Formula  System  Theory  Distance between H and its nearest neighbor Se in the +1 charge state [Å]  Distance between H and its nearest neighbor Sb in the -1 charge state [Å]
orthorhombic antimony triselenide  H_{i}  DD-RSH-CAM  1.49  1.74